1. hafnon (HfSiO4), Ge_Hf, charge -1, spin 1/2, about C2v symmetry, nucleus: Ge with 6 O at 2.07 to 2.20 Å, part of the defect and with the most spin: DD-PBE0 on HSE06 geometries (remark: this charge is never the stable one; the isotropic part lacks core polarization) a_iso(⁷³Ge) -1650 MHz, anisotropic ⁷³Ge hyperfine coupling constant b (A∥ = a + 2b) -3.76 MHz
2. β-Ni4Mo, r2SCAN lattice parameters and atomic positions: HSE06 + Boltzmann transport with a constant mean free path (remark: not checked against measurements) transverse ordinary magnetoresistance Δρ/ρ0 (three-axis mean, B × mean free path = 100 T·nm) 1.0 %, transverse ordinary magnetoresistance Δρ/ρ0 (three-axis mean, B × mean free path = 1000 T·nm) 27 %, orbital magnetoresistance with field parallel to current (average of three axes, B times mean free path = 100 T nm) 0.62 %, orbital magnetoresistance with field parallel to current (average of three axes, B times mean free path = 1000 T nm) 23 %
3. amorphous phase of In-Ga-Zn-O with 1:3:2 cation stoichiometry, O atom (bonded to 2 In and 1 Ga at 1.82 to 2.10 Å), defect-free, melt-quenched sample 1: r2SCAN with semicore states (remark: such values missed their lab check; a learned potential made the glass) ¹⁷O QCC (C_Q) 5.35 MHz
4. monoclinic HfO2 (space group P21/c), interstitial Ru, charge 0, atom: Hf with 7 O at 2.13 to 2.26 Å and 1 Ru at 2.46 Å, 2.5 Å from the defect: HSE06 ΔSCF on r2SCAN geometries (remark: such values missed their lab check, which had only other elements; the frozen core may make Hf's shifts 10 to 20% too large; less sure, as charge may have moved towards the hole) Hf 4f core-level binding energy shift from the defect-free crystal -0.71 eV
5. H2O + Si(GeH3)(OSiH3)3 → Si(OH)(OSiH3)3 + GeH4 (in water), purely implicit solvation in pure water, undissociated molecules at 1 M: ωB97M-V/SMD//B3LYP-D4 (remark: checked against only a few measurements) change in Gibbs energy on reaction at 25 °C -110.4 kJ/mol, ΔrE (electronic) -94.7 kJ/mol
6. pristine Cu(111) against a methylated amorphous SiO2 model of SiOCH bearing 2.8 Si-CH3 and 1.4 OH groups per nm², initial uptake of HfCl4 after the inhibitor 3-hexyne (100 Pa; a full layer wherever it stays), precursor pressure at the surface 10 Pa: transition-state theory on r2SCAN+rVV10 (no better than guessing on published processes) (remark: this method missed its lab check on sticking probabilities; first steps on ideal surfaces, not a film's selectivity; one patch of a glass that a learned potential made; the limits are for a further step that takes 1 s or no time; the slab may have a lower form; this approach missed its lab check on selectivity; uptake on Cu(111) is rough) lower limit of log10 of the uptake-rate ratio Cu(111)/SiOCH at 250 °C -9.1, lower limit of log10 of the uptake-rate ratio Cu(111)/SiOCH at 350 °C -9.5, upper limit of log10 of the uptake rate on Cu(111) over that on SiOCH at 250 °C 1.3, upper limit of log10 of the uptake rate on Cu(111) over that on SiOCH at 350 °C 1.5
7. amorphous In-Ga-Zn oxide (In:Ga:Zn = 2:1:2), In atom (bonded to 6 O at 2.09 to 2.28 Å), defect-free, quenched sample 3: r²SCAN (remark: such values missed their lab check, which had only other elements; a learned potential made the glass) ¹¹⁵In NQCC (C_Q) -100 MHz, η (EFG) 0.72
8. free-standing (101) slab of polar orthorhombic (Pca21) Hf0.5Zr0.5O2 with 8 cation layers, polar c axis, layer-by-layer Hf/Zr ordering, 3 adsorbed H2O per face per 37 Å² surface unit cell: PBEsol on r2SCAN+rVV10 geometries (remark: the same calculation in r2SCAN+rVV10 missed its lab check; includes the effect of the field from its faces' net charge; it may have no barrier to the lower form; only metastable) adsorption energy per H2O relative to the bare film (negative if favorable) -1.402 eV
9. c-BN, (C_N + Va_B) complex, most favourable atomic arrangement for each defect charge: r²SCAN (remark: not checked against measurements) relaxation volume in charge state 0 2.5 Å^3, slope of the defect formation energy versus biaxial strain in the (001) plane (tensile positive) for charge state 0 -96 meV/%, strain derivative of the defect formation energy for uniaxial stress along [110] (tensile strain positive), charge state 0, minimum over defect orientations -79 meV/%, strain derivative of the defect formation energy for uniaxial stress along [110] (tensile strain positive), charge state 0, maximum over defect orientations -18 meV/%
10. CoF2⁻ + OH channel of dissociative attachment to CoF2(OH) in the gas phase: PBE0-D3(BJ)//ωB97X-D3(BJ) (remark: not checked against measurements) thermochemical reaction threshold ΔE(0 K) 0.29 eV
11. α-CaF2, (H_i + H_i) complex, defect charge of 0: r²SCAN q_Bader(F) averaged over 8 atoms 2.4 Å from the defect center -0.85 e, q_Bader(Ca) averaged over 6 atoms 2.7 Å from the defect center 1.69 e
12. zincblende Al0.75Sc0.25N with 18.8% Ti and 6.25% charge-compensating vacancies on the cation sublattice, unstressed, disorder represented by a single Al24Sc12Ti9N48 quasirandom cell: r2SCAN+rVV10 (remark: the same calculation in HSE06 missed its lab check) calculated VBM–CBM gap (counting any defect levels) 1.78 eV
13. amorphous In-Ga-O with In:Ga = 1:5, Ga atom (bonded to 4 O; 3.40 Å from the defect) at interstitial H (charge -1; as H on metal; nearest metals Ga at 1.5 Å, Ga at 2.8 Å, Ga at 3.1 Å, Ga at 3.3 Å and In at 3.4 Å): LAK on r2SCAN geometries (remark: such values missed their lab check; a learned potential made the glass; usually not the lowest form at this charge) ⁷¹Ga quadrupolar coupling constant C_Q -19.6 MHz
14. CoSi2 (space group Fm-3m), Hf_Si: r²SCAN Ω_rel (supercell size: 192 sites) 12.0 Å^3, distance from the point-defect atom to the closest cobalt atom 2.41 Å, Bader charge of the Hf defect atom 1.57 e
15. Al21Pd8 (space group I41/a): r2SCAN+rVV10//rev-vdW-DF2 (remark: counts from a falsely ferromagnetic state of an element) enthalpy of formation at 298 K (harmonic approximation) -0.549 eV atom⁻¹
16. reaction Mo(Cp)* → Mo* + (Cp)* on Mo/N-terminated β-Mo2N(001): RPBE//rev-vdW-DF2 (remark: this method puts whole depositions too far uphill) ΔE of reaction with adsorbates at infinite separation 1.62 eV
17. gaseous InMe(NH2)2, name: diamido(methyl)indium: binary-encounter-Bethe (BEB) theory on Hartree-Fock orbitals with an ωB97M-V threshold (remark: not checked against measurements) total electron ionization cross section at 70 eV 12.3 Å², total electron ionization cross section at 100 eV 12.1 Å², total electron ionization cross section at 200 eV 9.89 Å², total electron ionization cross section at 500 eV 6.01 Å², total electron ionization cross section at 1000 eV 3.71 Å²
18. the reaction CCCCC* → CCCC* + C* on Ru(0001): harmonic transition-state theory on optB88-vdW//rev-vdW-DF2 (remark: the same calculation in rev-vdW-DF2 missed its lab check on barriers) base-10 logarithm of the forward reaction rate constant in s⁻¹ at 200 °C 2.0, base-10 logarithm of the forward reaction rate constant in s⁻¹ at 300 °C 3.9, base-10 logarithm of the forward reaction rate constant in s⁻¹ at 400 °C 5.2, base-10 logarithm of the per-site reverse rate constant in s⁻¹ at 300 °C and unit coverages 2.0
19. amorphous In-Zn-O with In:Zn = 1:3, In atom (bonded to 5 O; to 6 O without the defect; 2.44 Å from the defect) at an O vacancy holding two H (charge +2; as one H on metal and a hydroxyl; the missing O was bonded to 1 In and 3 Zn; nearest metals Zn at 2.0 Å, Zn at 2.3 Å, Zn at 2.4 Å, In at 2.4 Å and Zn at 3.2 Å): r²SCAN (remark: not checked against measurements; a learned potential made the glass; without the cell's charged background, about 0.2 eV higher per unit of positive charge; with the core hole its sign may differ) initial-state In 1s core-level binding energy shift relative to the In average in the defect-free film 0.80 eV, initial-state In 1s core-level binding energy shift relative to the same atom in the defect-free structure 0.47 eV
20. 4H-SiC, Pd_Si, Wyckoff 2b site, 4-fold coordinated by C, mean neighbour distance 1.89 Å: r2SCAN with HSE06 band edges (remark: such peaks were too low in GaN) PL peak position for radiative hole capture by the -1 charge state 1.45 eV
21. amorphous SiO2 with 4.1 OH/nm², reaction O-H* + SiMe2(nBu)(NMe2) → O-SiMe2(nBu)* + HNMe2 (SiMe2(nBu)(NMe2) = butyl(dimethylamino)dimethylsilane), 1.45 nm² surface unit cell: r2SCAN+rVV10 (remark: one patch of a glass that a learned potential made; the slab has a lower form) length of the new Si-O bond in the product 1.69 Å, length of the new H-O bond in the product 0.98 Å
22. amorphous Si3N4 with surface densities of 4.3 NH2 and 4.3 NH per nm², imidazole adsorbed, 1.16 nm² periodic slab, gas held at 10 Pa: transition-state theory on HSE06-D3(BJ)//r2SCAN+rVV10 (remark: not checked against measurements; one patch of a glass that a learned potential made; the slab has a lower form) log10(equilibrium coverage) of the molecularly adsorbed species at 250 °C, as a fraction of sites and with reactions neglected -3.9
23. α-Zr, r2SCAN lattice parameters and atomic positions: r²SCAN (ρ₀λ)_a, constant mean free path 16.4 ×10⁻¹⁶ Ω m², product of bulk resistivity and electron mean free path for current along c, with constant mean free path 11.5 ×10⁻¹⁶ Ω m², constant-mean-free-path ρλ (harmonic mean over the three principal axes) 14.4 ×10⁻¹⁶ Ω m²
24. an α-In2Se3-type monolayer of Ga2S3, at +1% biaxial strain, relaxed from a polar start, fourfold metal below and sixfold above: r²SCAN (remark: not checked against measurements) VB edge position relative to E_vac on the upper side -7.215 eV, conduction-band minimum (CBM) measured from the upper-surface vacuum level -5.078 eV